an NMR calculation (GIPAW in PBEsol) predicts that spinel ZnGa2O4 (Fd-3m, #227) (element: Ga) has an Ω_max(⁷¹Ga) of 69 ppm.